At the r2SCAN+rVV10//rev-vdW-DF2 level, the reaction Rh(EtCp)(chd)* → Rh(chd)* + (EtCp)* on Rh(211) precovered with 11.2 H per nm² (1.78 nm² cell, chd: 1,3-cyclohexadiene) (remark: the same calculation in rev-vdW-DF2 missed its lab check on clean surfaces' barriers; the saddle has no imaginary mode on a rigid slab; an earlier saddle may be higher; the slab's lower magnetic state isn't used; it binds differently on the clean surface; the clean surface's value is doubtful) shows a TS energy shift, covered minus clean surface, gas-referenced of 0.67 eV.
At the rev-vdW-DF2 level, the elementary step MoOCl4* → MoOCl3* + Cl* on CO-covered Mo(321) with 7.2 preadsorbed CO per nm² (surface cell area 1.11 nm²) (remark: this method missed its lab check on clean surfaces' barriers; the layer rearranges into a higher form than its reference, and a lower one may exist) shows a TS energy shift, covered minus clean surface, gas-referenced of 2.64 eV.
According to rev-vdW-DF2, HCHO* decomposition to HCO* and H* on the (0001) face of ruthenium carrying 2.5 acetylacetonate groups per square nanometer (1.59 nm² cell, acac: acetylacetonate) (remark: this method missed its lab check on clean surfaces' barriers; the clean surface's cell may differ in width) has a TS energy shift, covered minus clean surface, gas-referenced of 0.31 eV.
According to RPBE//rev-vdW-DF2, the reaction Ir(MeCp)(cod)* → Ir(cod)* + (MeCp)* on Ir(111) precovered with 7.4 O per nm² (1.61 nm² cell, cod: 1,5-cyclooctadiene) (remark: DFT didn't follow the whole path; it binds differently on the clean surface; the clean surface's value is doubtful) has a TS energy shift, covered minus clean surface, gas-referenced of 0.33 eV.